Within SevenNet-0 (machine-learned potential), BaSrSnTiO6 (Pmmm) is found to have a lowest zone-centre optic mode frequency (negative when imaginary) of -244.9 cm-1.

Within DFT (r2SCAN), BeZn3S4 (P3m1) is found to have a lattice parameter a of 3.714 Å, a lattice parameter c of 12.26 Å, a ρ of 3.781 g/cm³, an average nearest-neighbor distance of 2.247 Å, a shortest Be nearest-neighbour distance of 2.102 Å and a d_max from Be to its first coordination shell of 2.236 Å.

Within EAM (force field), CoAg3 (Pmm2) (+1.5% uniaxial strain along [100]) is found to have a volume of 15.8 Å³ per atom.

HfCo2NiSi4 (Pm) (lattice fixed to that of HfPt2NiSi4) was studied in DFT (r2SCAN), where its D(E) averaged from about 0.2 eV below to about 0.2 eV above E_F equals 0.608 states/eV per atom.